Computed values

Calculations on the short-circuited HfN(111)/Pca2_1-HfO2(001)/HfN(111) heterostructure with each electrode terminated by its Hf plane (thickness: 8 cation planes, electrodes: HfN (B1) strained to the film, model: abrupt single-domain, P reference: cubic fluorite) with TASK on r²SCAN+rVV10 geometries (remark: the same calculation in r2SCAN+rVV10 missed its lab check; the electrode is strained by up to 5.8%; includes any change in the interface's bonding) yield a change in the interfacial barrier EC − EF on ferroelectric switching (P away from minus toward the electrode) of -0.74 eV.

Calculations on cleavage through a sheet of interstitial H in the (110) plane of Nb (columbium) (Im-3m) (H areal density 3.24 nm⁻², i.e. 1 per 4 in-plane primitive cells, uncharged cell, interlayer spacing 2.34 Å at the cut) with DFT (r2SCAN) yield a cleavage stress σ at an opening of 0.25 Å (unrelaxed) of 17.9 GPa, a cleavage stress σ at an opening of 0.45 Å (unrelaxed) of 25.1 GPa, a cleavage stress σ at an opening of 0.65 Å (unrelaxed) of 27.3 GPa, a cleavage stress σ at an opening of 0.9 Å (unrelaxed) of 25.9 GPa, a cleavage stress σ at an opening of 1.4 Å (unrelaxed) of 17.6 GPa and a cleavage stress σ at an opening of 2.2 Å (unrelaxed) of 7.07 GPa.